Mg1 Y2(001) slab (Cmcm), 8.1 Å film by SG4 => work function 3.41 eV
Ge2 Si1 Sn2(110) slab (C2/m), 9.7 Å film by HSE06 => work function 4.29 eV
YInZnS3 (Cmcm) by HSE06 => a 3.956 Å, lattice parameter b 14.30 Å, unit-cell edge length c 10.57 Å
Ga8P3As3Sb2 (Amm2), neutral Ga vacancy (next to 4 As), 32-atom cell, from the pure elements by r²SCAN+SOC (remark: doubtful: it includes the strain energy of another functional's geometry) => formation enthalpy 3.36 eV